Simulation summary

When a neutral Li interstitial (Li_i) in trigonal VBaAsO6 (P312) (27 atoms/cell) is calculated with LDA (remark: doubtful: the moment doesn't fit the electron count, so bands are partly filled on this k-mesh), the net spin moment of the cell is 0.778 μB and the largest spin moment on one atom is 0.234 μB.
When In-site Fe (FeIn) (site 3 of 3) in monoclinic In6NPAs4 (C2) (1 out of 24) is calculated with r2SCAN (remark: doubtful: the moment doesn't fit the electron count, so bands are partly filled on this k-mesh), the net spin moment of the cell is 4.75 μB and the largest spin moment on one atom is 3.467 μB.
We ran r2SCAN+rVV10 on a neutral Cr vacancy (VCr) in monoclinic potassium dichromate (K2Cr2O7) (C2/c) (44 atoms/cell) and found that its net spin moment of the cell is 6 μB and its largest spin moment on one atom is 1.700 μB.
We ran AM05 on a neutral Hf vacancy (VHf) (site 1 of 2) in monoclinic TiZrHf2O8 (Pm) (24 atoms/cell) (remark: doubtful: the moment doesn't fit the electron count, so bands are partly filled on this k-mesh) and found that its net spin moment of the cell is 2.141 μB and its largest spin moment on one atom is 0.629 μB.
When In-site Nb (NbIn) in thortveitite-type indium germanate (C2/m) (1 out of 6) is calculated with PBEsol (remark: doubtful), the net spin moment of the cell is 0.122 μB and the largest spin moment on one atom is 0.034 μB.
When vanadium-site Re (Re_V) in orthorhombic zinc orthovanadate (Zn3V2O8) (Cmce) (1 out of 4) is calculated with LDA, the net spin moment of the cell is 1.999 μB and the largest spin moment on one atom is 1.151 μB.
When neutral interstitial O (O_i) in orthorhombic copper molybdate (CuMoO4) (Cmcm) (36 atoms/cell) is calculated with r2SCAN, the net spin moment of the cell is 6 μB and the largest spin moment on one atom is 0.712 μB.
When Zn-site Al (AlZn) (4-fold site) in triclinic ZnCrSF5 (P1) (1 out of 4) is calculated with r2SCAN+rVV10, the net spin moment of the cell is 11 μB and the largest spin moment on one atom is 2.533 μB.